Relaxed structures from a DFT study of the etch step SOCl2(g) → 2 Cl (each on 1 W) + SO (on 1 O) (SOCl2 breaking its S-Cl bond) on bare monoclinic WO3(001)

They can include metastable forms and reference structures, such as a clean host or a free molecule. Learned potentials proposed many of the starting structures, and made any amorphous part.

A slab (Cl2O97SW32), relaxed in r2SCAN+rVV10 with the first 64 atoms held:
132
Lattice="10.4162 0 0 -0.0416 10.4161 0 0 0 32.5" pbc="T T F"
O 4.424 1.112 6
O 9.318 1.441 6.007
O 9.612 6.32 6
O 4.089 6.649 6.007
W 4.149 1.048 7.661
W 9.277 1.123 7.662
O 8.126 4.812 7.746
O 2.88 4.854 7.699
W 4.048 6.331 7.662
W 9.336 6.256 7.661
O 2.897 10.02 7.746
O 8.067 10.062 7.699
O 2.665 2.281 7.782
O 5.561 5.127 7.781
O 7.852 7.489 7.782
O 0.332 10.335 7.781
O 7.856 2.3 8.171
O 0.109 2.528 8.24
O 5.28 2.561 8.194
O 0.368 5.108 8.168
O 2.628 7.508 8.171
O 5.297 7.737 8.24
O 0.051 7.769 8.194
O 5.555 10.316 8.168
W 1.564 3.659 8.407
W 6.673 3.763 8.408
W 6.751 8.867 8.407
W 1.444 8.971 8.408
O 9.296 0.739 9.964
O 3.805 1.02 9.976
O 4.067 5.947 9.964
O 8.992 6.228 9.976
O 1.916 3.687 10.095
O 6.723 4.072 10.104
O 7.103 8.895 10.095
O 1.494 9.28 10.104
W 4.215 0.994 11.665
W 9.344 1.102 11.664
O 0.459 2.131 11.727
O 5.624 2.179 11.666
O 8.207 2.538 11.728
O 0.05 4.708 11.725
W 9.402 6.202 11.665
W 4.115 6.31 11.664
O 5.646 7.339 11.727
O 0.395 7.387 11.666
O 2.979 7.746 11.728
O 5.237 9.916 11.725
O 3.039 2.491 12.233
O 5.211 4.751 12.222
O 2.626 5.152 12.223
O 8.226 7.699 12.233
O -0.018 9.959 12.222
O 7.813 10.36 12.223
W 1.601 3.622 12.293
W 6.707 3.693 12.293
O 7.883 5.107 12.284
W 6.788 8.83 12.293
W 1.478 8.902 12.293
O 2.654 10.315 12.284
O 4.554 1.029 13.857
O 9.432 1.367 13.868
O 9.741 6.237 13.857
O 4.203 6.575 13.868
O 6.741 3.251 13.977
O 1.201 3.591 13.987
O 1.509 8.453 13.975
O 6.391 8.794 13.988
W 9.469 0.913 15.548
W 4.149 0.986 15.549
W 4.24 6.124 15.549
O 8.248 9.926 15.55
O 2.722 2.133 15.601
O 3.065 4.718 15.553
O 8.326 4.672 15.615
O 5.745 5.081 15.613
W 9.344 6.194 15.556
O 7.917 7.339 15.63
O 3.093 9.876 15.596
O 0.515 10.286 15.606
O 7.972 2.083 16.119
O 5.298 2.49 16.128
O 0.489 5.122 16.12
O 2.745 7.291 16.12
O 0.072 7.695 16.133
O 5.67 10.334 16.112
O 0.136 2.436 16.183
W 6.825 3.507 16.175
W 1.541 3.617 16.177
O 5.322 7.647 16.179
W 1.598 8.716 16.175
W 6.724 8.83 16.179
O 9.465 0.512 17.718
O 3.811 0.919 17.727
O 4.235 5.739 17.732
O 9.042 6.12 17.784
O 1.968 3.59 17.863
O 6.887 3.893 17.873
O 7.123 8.822 17.871
O 1.664 9.111 17.868
W 9.515 0.835 19.413
W 4.192 0.976 19.41
W 4.28 6.046 19.43
O 5.656 2.087 19.511
W 9.401 6.186 19.476
O 0.435 7.313 19.542
O 0.493 2.035 19.631
O 8.334 2.311 19.617
O 0.174 4.695 19.632
O 3.09 7.521 19.64
O 5.65 7.264 19.671
O 5.336 9.934 19.681
O 5.39 4.682 20.047
O 8.253 7.553 20.02
O 3.108 2.341 20.062
W 6.914 3.478 20.128
O 2.822 5.013 20.107
W 1.697 8.709 20.148
O 0.153 9.89 20.052
O 2.838 10.191 20.14
O 8.006 10.23 20.094
W 1.598 3.571 20.161
O 8.072 4.944 20.174
W 6.785 8.792 20.177
O 6.841 3.082 21.773
O 1.288 3.499 21.821
O 1.653 8.377 21.804
O 6.528 8.733 21.844
Cl 10.048 6.337 22.34
S 8.837 4.744 23.196
Cl 7.107 5.867 23.394
O 9.365 4.502 24.506

A slab (Cl2O97SW32), relaxed in r2SCAN+rVV10 with the first 64 atoms held:
132
Lattice="10.4162 0 0 -0.0416 10.4161 0 0 0 32.5" pbc="T T F"
O 4.424 1.112 6
O 9.318 1.441 6.007
O 9.612 6.32 6
O 4.089 6.649 6.007
W 4.149 1.048 7.661
W 9.277 1.123 7.662
O 8.126 4.812 7.746
O 2.88 4.854 7.699
W 4.048 6.331 7.662
W 9.336 6.256 7.661
O 2.897 10.02 7.746
O 8.067 10.062 7.699
O 2.665 2.281 7.782
O 5.561 5.127 7.781
O 7.852 7.489 7.782
O 0.332 10.335 7.781
O 7.856 2.3 8.171
O 0.109 2.528 8.24
O 5.28 2.561 8.194
O 0.368 5.108 8.168
O 2.628 7.508 8.171
O 5.297 7.737 8.24
O 0.051 7.769 8.194
O 5.555 10.316 8.168
W 1.564 3.659 8.407
W 6.673 3.763 8.408
W 6.751 8.867 8.407
W 1.444 8.971 8.408
O 9.296 0.739 9.964
O 3.805 1.02 9.976
O 4.067 5.947 9.964
O 8.992 6.228 9.976
O 1.916 3.687 10.095
O 6.723 4.072 10.104
O 7.103 8.895 10.095
O 1.494 9.28 10.104
W 4.215 0.994 11.665
W 9.344 1.102 11.664
O 0.459 2.131 11.727
O 5.624 2.179 11.666
O 8.207 2.538 11.728
O 0.05 4.708 11.725
W 9.402 6.202 11.665
W 4.115 6.31 11.664
O 5.646 7.339 11.727
O 0.395 7.387 11.666
O 2.979 7.746 11.728
O 5.237 9.916 11.725
O 3.039 2.491 12.233
O 5.211 4.751 12.222
O 2.626 5.152 12.223
O 8.226 7.699 12.233
O -0.018 9.959 12.222
O 7.813 10.36 12.223
W 1.601 3.622 12.293
W 6.707 3.693 12.293
O 7.883 5.107 12.284
W 6.788 8.83 12.293
W 1.478 8.902 12.293
O 2.654 10.315 12.284
O 4.554 1.029 13.857
O 9.432 1.367 13.868
O 9.741 6.237 13.857
O 4.203 6.575 13.868
O 6.74 3.253 13.977
O 1.203 3.588 13.987
O 1.509 8.459 13.976
O 6.395 8.793 13.988
W 9.467 0.918 15.55
W 4.153 0.985 15.549
W 4.238 6.126 15.549
O 2.723 2.13 15.611
O 3.068 4.717 15.553
O 8.326 4.672 15.617
O 5.746 5.084 15.619
W 9.347 6.192 15.556
O 7.918 7.338 15.639
O 3.094 9.878 15.603
O 8.254 9.926 15.558
O 0.515 10.291 15.617
O 7.97 2.083 16.115
O 5.296 2.493 16.125
O 0.494 5.125 16.111
O 2.744 7.292 16.116
O 0.072 7.698 16.13
O 5.675 10.337 16.103
O 0.133 2.441 16.183
W 6.823 3.51 16.178
W 1.543 3.617 16.178
O 5.322 7.65 16.179
W 1.597 8.719 16.178
W 6.726 8.83 16.18
O 9.459 0.536 17.735
O 3.838 0.913 17.737
O 4.229 5.746 17.727
O 9.066 6.109 17.78
O 1.96 3.595 17.866
O 6.885 3.882 17.878
O 7.114 8.835 17.874
O 1.662 9.104 17.874
W 9.516 0.838 19.433
W 4.194 0.97 19.425
W 4.281 6.05 19.425
W 9.404 6.176 19.475
O 5.666 2.078 19.553
O 0.446 7.3 19.566
O 0.496 2.034 19.658
O 8.339 2.323 19.666
O 0.163 4.687 19.663
O 5.659 7.262 19.66
O 3.101 7.535 19.652
O 5.331 9.927 19.718
O 5.377 4.682 20.041
O 8.266 7.569 19.986
O 3.118 2.351 20.055
W 6.912 3.482 20.145
O 2.813 5.028 20.098
O 0.146 9.883 20.056
O 2.825 10.201 20.142
O 7.998 10.239 20.105
W 1.607 3.572 20.175
O 8.048 4.97 20.154
W 1.696 8.703 20.159
W 6.794 8.786 20.179
O 6.831 3.157 21.805
O 1.341 3.503 21.839
O 1.657 8.378 21.816
O 6.565 8.674 21.849
Cl 9.925 6.351 22.359
S 8.235 5.331 23.289
O 8.779 4.18 23.946
Cl 7.86 6.774 24.719

A slab (Cl2O97SW32), relaxed in r2SCAN+rVV10 with the first 64 atoms held:
132
Lattice="10.4162 0 0 -0.0416 10.4161 0 0 0 32.5" pbc="T T F"
O 4.424 1.112 6
O 9.318 1.441 6.007
O 9.612 6.32 6
O 4.089 6.649 6.007
W 4.149 1.048 7.661
W 9.277 1.123 7.662
O 8.126 4.812 7.746
O 2.88 4.854 7.699
W 4.048 6.331 7.662
W 9.336 6.256 7.661
O 2.897 10.02 7.746
O 8.067 10.062 7.699
O 2.665 2.281 7.782
O 5.561 5.127 7.781
O 7.852 7.489 7.782
O 0.332 10.335 7.781
O 7.856 2.3 8.171
O 0.109 2.528 8.24
O 5.28 2.561 8.194
O 0.368 5.108 8.168
O 2.628 7.508 8.171
O 5.297 7.737 8.24
O 0.051 7.769 8.194
O 5.555 10.316 8.168
W 1.564 3.659 8.407
W 6.673 3.763 8.408
W 6.751 8.867 8.407
W 1.444 8.971 8.408
O 9.296 0.739 9.964
O 3.805 1.02 9.976
O 4.067 5.947 9.964
O 8.992 6.228 9.976
O 1.916 3.687 10.095
O 6.723 4.072 10.104
O 7.103 8.895 10.095
O 1.494 9.28 10.104
W 4.215 0.994 11.665
W 9.344 1.102 11.664
O 0.459 2.131 11.727
O 5.624 2.179 11.666
O 8.207 2.538 11.728
O 0.05 4.708 11.725
W 9.402 6.202 11.665
W 4.115 6.31 11.664
O 5.646 7.339 11.727
O 0.395 7.387 11.666
O 2.979 7.746 11.728
O 5.237 9.916 11.725
O 3.039 2.491 12.233
O 5.211 4.751 12.222
O 2.626 5.152 12.223
O 8.226 7.699 12.233
O -0.018 9.959 12.222
O 7.813 10.36 12.223
W 1.601 3.622 12.293
W 6.707 3.693 12.293
O 7.883 5.107 12.284
W 6.788 8.83 12.293
W 1.478 8.902 12.293
O 2.654 10.315 12.284
O 4.554 1.029 13.857
O 9.432 1.367 13.868
O 9.741 6.237 13.857
O 4.203 6.575 13.868
O 6.746 3.256 13.977
O 1.194 3.592 13.986
O 1.512 8.462 13.976
O 6.388 8.798 13.988
W 9.462 0.917 15.549
W 4.148 0.998 15.548
O 3.061 4.717 15.538
W 4.233 6.123 15.548
O 8.247 9.927 15.548
O 2.715 2.132 15.59
O 8.325 4.681 15.642
O 5.742 5.084 15.62
W 9.344 6.208 15.557
O 7.911 7.342 15.609
O 3.094 9.881 15.613
O 0.512 10.293 15.622
O 7.969 2.085 16.114
O 5.294 2.493 16.106
O 0.487 5.129 16.123
O 2.742 7.293 16.117
O 0.071 7.705 16.119
O 5.669 10.333 16.122
O 0.129 2.442 16.185
W 6.824 3.514 16.18
W 1.533 3.622 16.17
O 5.32 7.647 16.184
W 1.601 8.725 16.179
W 6.72 8.83 16.174
O 9.442 0.532 17.733
O 3.821 0.961 17.726
O 4.209 5.729 17.721
O 9.049 6.18 17.78
O 1.973 3.595 17.853
O 6.857 3.859 17.883
O 7.152 8.805 17.862
O 1.656 9.102 17.877
W 9.51 0.846 19.429
W 4.187 0.956 19.412
W 4.277 6.05 19.415
W 9.397 6.167 19.475
O 0.48 2.054 19.606
O 5.645 2.073 19.633
O 0.156 4.7 19.603
O 0.428 7.321 19.596
O 5.666 7.252 19.596
O 5.332 9.915 19.577
O 8.322 2.315 19.698
O 3.101 7.538 19.664
O 3.097 2.353 20.046
W 1.617 3.569 20.141
O 5.355 4.686 20.059
O 2.793 5.039 20.087
O 8.022 4.976 20.088
O 8.262 7.558 20.095
W 6.787 8.785 20.128
O 0.15 9.912 20.076
O 2.836 10.202 20.141
O 7.987 10.23 20.089
W 6.899 3.485 20.178
W 1.686 8.698 20.17
O 6.868 3.222 21.845
O 1.309 3.501 21.801
O 1.666 8.39 21.828
O 6.421 8.74 21.783
Cl 9.972 5.937 22.365
S 8.313 7.041 23.242
Cl 9.247 8.884 23.338
O 8.169 6.545 24.579
